## RuPSe in P2_1/c
DFT-r2SCAN results
ΔHf: -0.5 eV atom⁻¹

## V5B6 in Cmmm
DFT-r2SCAN results
ΔHf: -0.9 eV atom⁻¹

## Ni14AlSi in P4/mmm
DFT-r2SCAN results
ΔHf: -0.2 eV atom⁻¹

## low-temperature phase MnBi in P6_3/mmc
DFT-r2SCAN results
ΔHf: 0.0 eV atom⁻¹
experiment: formation enthalpy -4.7 kcal/mol (298 K)

## RbGdW2O8 in C2/c
r2SCAN+U results
ΔHf: -2.7 eV atom⁻¹

## Bi8S3 in R-3m
r2SCAN+rVV10 results
ΔHf: -0.2 eV atom⁻¹

## SrZn2O3 in Cmc2_1
DFT-HSE06 results
ΔHf: -1.9 eV atom⁻¹

## MgAl2S4 in Pnma
r2SCAN+rVV10 results
ΔHf: -1.4 eV atom⁻¹

## Y3In2Ga3O12 in Ia-3d
DFT-r2SCAN results
ΔHf: -2.7 eV atom⁻¹

## MgHgSn2P4 in I-4
HSEsol results
ΔHf: -0.2 eV atom⁻¹

## ZrOsGe in P-62m
DFT-r2SCAN results
ΔHf: -0.7 eV atom⁻¹

## V2MoMnB4 in Pmm2
DFT-r2SCAN results
ΔHf: -0.7 eV atom⁻¹

## Hf3Ge2 in P4/mbm
DFT-r2SCAN results
ΔHf: -0.8 eV atom⁻¹

## Mg2V4O9 in Cc
r2SCAN+U results
ΔHf: -2.6 eV atom⁻¹

## Y3Te4 in Pbam
DFT-r2SCAN results
ΔHf: -1.7 eV atom⁻¹

## CoPdP in P4/nmm
DFT-r2SCAN results
ΔHf: -0.5 eV atom⁻¹

## Pd5Ag4 in I4/mmm
DFT-r2SCAN results
ΔHf: -0.1 eV atom⁻¹

## Fe2TiAl in Fm-3m
DFT-r2SCAN results
ΔHf: -0.3 eV atom⁻¹

## Y3AlN2 in P6_3/mmc
DFT-r2SCAN results
ΔHf: -1.4 eV atom⁻¹

## CaPr2BeO5 in Pna21
DFT-r2SCAN results
ΔHf: -3.4 eV atom⁻¹

## AgHgSF in Pmma
DFT-r2SCAN results
ΔHf: -0.7 eV atom⁻¹

## Y2MoO6 in C2/c
r2SCAN+U results
ΔHf: -3.2 eV atom⁻¹

## MgFe2O4 in Fd-3m
r2SCAN+U results
ΔHf: -2.1 eV atom⁻¹
experiment: formation enthalpy -1441.5 kJ/mol (magnesioferrite, 298.15 K)

## BiFe(BO3)2 in R-3
r2SCAN+U results
ΔHf: -2.1 eV atom⁻¹